When calcium lanthanum nitride (CaLaN4) (C2) is calculated with SCAN+rVV10, the density of states within about 0.2 eV of the Fermi energy is 0.476 states/eV per atom.
When V3S2 (I4/mmm) is calculated with HSE06+D3(BJ) (remark: doubtful: it relaxed to a cell whose proportions differ from the given one's by over 8%), the density of states within about 0.2 eV of the Fermi energy is 0.389 states/eV per atom, the G_VRH is 112.8 GPa, the Young's modulus (Voigt–Reuss–Hill average) is 267.6 GPa, the elastic stiffness constant C11 is 417.4 GPa, the elastic stiffness constant C12 is 104.4 GPa and the elastic stiffness constant C13 is 48.04 GPa.
We ran BEEF-vdW on Ti3Se2S4 (C2/m) (under 2 GPa pressure) and found that its density of states within about 0.2 eV of the Fermi energy is 0.203 states/eV per atom.
We ran r2SCAN meta-GGA on ordered TaSi0.5Ge0.5 (P2/m) and found that its density of states within about 0.2 eV of the Fermi energy is 0.388 states/eV per atom, its mean carrier speed at the Fermi energy is 8.023 10⁵ m/s, its directionally averaged bare plasma frequency is 7.021 eV and its bulk resistivity × MFP, directional mean is 9.106 10⁻¹⁶ Ω m².
When intermetallic MnRh2Al3 (P4/mmm) (-1.5% (001) biaxial strain) is calculated with PBEsol+SOC, the density of states within about 0.2 eV of the Fermi energy is 0.317 states/eV per atom, the maximum atom-resolved spin moment is 2.337 μ_B and the largest orbital moment magnitude on any atom is 0.033 μ_B.
When intermetallic TaIrPtNi (I-4m2) is calculated with DFT (PBEsol), the density of states within about 0.2 eV of the Fermi energy is 0.733 states/eV per atom, the mean carrier speed at the Fermi energy is 3.384 10⁵ m/s, the G_VRH is 132.4 GPa, the Young's modulus (Voigt–Reuss–Hill average) is 345.5 GPa, the elastic stiffness constant C11 is 402.4 GPa and the elastic stiffness constant C12 is 242.2 GPa.
When intermetallic ScIrGa2 (Cmcm) is calculated with r2SCAN+D3(BJ)-ATM, the density of states within about 0.2 eV of the Fermi energy is 0.543 states/eV per atom.
When intermetallic Mn2OsAl3 (P4/mmm) is calculated with r2SCAN meta-GGA, the density of states within about 0.2 eV of the Fermi energy is 0.408 states/eV per atom, the degree of spin polarisation around EF is -26.07 % and the maximum atom-resolved spin moment is 3.226 μ_B.
When intermetallic Ti3Cu2Al (P4/mmm) is calculated with HSE06 hybrid DFT, the density of states within about 0.2 eV of the Fermi energy is 0.745 states/eV per atom.
When intermetallic Ti3Ru (P4/mmm) is calculated with OFR2, the density of states within about 0.2 eV of the Fermi energy is 1.235 states/eV per atom and the mean carrier speed at the Fermi energy is 2.779 10⁵ m/s.
When cobalt aluminum germanide (Co4Al3Ge) (P4/mmm) is calculated with BEEF-vdW, the density of states within about 0.2 eV of the Fermi energy is 0.468 states/eV per atom, the degree of spin polarisation around EF is 42.47 % and the maximum atom-resolved spin moment is 0.617 μ_B.
When ordered LaYP0.5Sb0.5Bi (P2/m) (+2.4% (100) biaxial strain) is calculated with r2SCAN meta-GGA, the density of states within about 0.2 eV of the Fermi energy is 0.113 states/eV per atom, the total energy per atom referenced to zero strain is 10.73 meV per atom and the half-trace of the in-plane stress tensor (compression negative) is 2.229 GPa.
When intermetallic Ti2Mg (Cmcm) (using the Ti2In cell parameters) is calculated with r2SCAN+SOC, the density of states within about 0.2 eV of the Fermi energy is 1.246 states/eV per atom.
When VIr2Zn (P4/mmm) (+2% biaxial strain in the (001) plane) is calculated with OFR2, the density of states within about 0.2 eV of the Fermi energy is 0.781 states/eV per atom, the mean carrier speed at the Fermi energy is 4.531 10⁵ m/s and the half-trace of the in-plane stress tensor (compression negative) is 5.712 GPa.
We ran DFT (PBEsol) on Mn2Pt3 (I4/mmm) (remark: not the ground state) and found that its density of states within about 0.2 eV of the Fermi energy is 0.878 states/eV per atom, its degree of spin polarisation around EF is 26.66 %, its G_VRH is 69.85 GPa, its Young's modulus (Voigt–Reuss–Hill average) is 186.2 GPa, its elastic stiffness constant C11 is 296.6 GPa and its elastic stiffness constant C12 is 67.30 GPa.
When GaIn3As4 (P2/m) (at 6 GPa) is calculated with r2SCAN-L, the density of states within about 0.2 eV of the Fermi energy is 0.349 states/eV per atom.
We ran r2SCAN meta-GGA on tantalum titanium germanide (Ta2Ti3Ge) (R-3m) and found that its density of states within about 0.2 eV of the Fermi energy is 1.225 states/eV per atom, its directionally averaged bare plasma frequency is 2.898 eV, its basal-plane Drude plasma energy ħω_p is 2.919 eV, its c-axis unscreened plasma energy is 2.854 eV, its bulk resistivity × MFP, directional mean is 14.54 10⁻¹⁶ Ω m² and its basal-plane ρλ is 14.66 10⁻¹⁶ Ω m².
We ran HSE06 hybrid DFT on Ba2Bi3 (Immm) (+2% biaxial strain in the (001) plane) and found that its density of states within about 0.2 eV of the Fermi energy is 0.382 states/eV per atom, its total energy per atom referenced to zero strain is 8.168 meV per atom and its half-trace of the in-plane stress tensor (compression negative) is 1.592 GPa.
We ran DFT (PBEsol) on antiperovskite Mn4N (Pm-3m) and found that its density of states within about 0.2 eV of the Fermi energy is 0.957 states/eV per atom, its degree of spin polarisation around EF is 60.20 % and its maximum atom-resolved spin moment is 3.065 μ_B. As measured, Mn4N (Pm-3m) has an ordered moment of 3.9 μB (for Mn, corner Mn site).
When RhAl (P4/mmm) is calculated with LAK, the density of states within about 0.2 eV of the Fermi energy is 0.251 states/eV per atom, the mean carrier speed at the Fermi energy is 5.565 10⁵ m/s, the directionally averaged bare plasma frequency is 4.801 eV, the basal-plane Drude plasma energy ħω_p is 4.805 eV, the c-axis unscreened plasma energy is 4.792 eV and the bulk resistivity × MFP, directional mean is 18.14 10⁻¹⁶ Ω m².
We ran HISS on intermetallic Pt3In4 (R-3m) and found that its density of states within about 0.2 eV of the Fermi energy is 0.300 states/eV per atom.
When strontium palladium platinum germanide (Sr2PdPtGe6) (Amm2) is calculated with HSE06 hybrid DFT, the density of states within about 0.2 eV of the Fermi energy is 0.309 states/eV per atom.
When intermetallic BaAlAuGa2 (Imm2) is calculated with r2SCAN meta-GGA, the density of states within about 0.2 eV of the Fermi energy is 0.381 states/eV per atom, the directionally averaged bare plasma frequency is 5.180 eV and the bulk resistivity × MFP, directional mean is 14.48 10⁻¹⁶ Ω m².
We ran rev-vdW-DF2 on molybdenum vanadium boride (MoV2B6) (P6/mmm) and found that its density of states within about 0.2 eV of the Fermi energy is 0.413 states/eV per atom.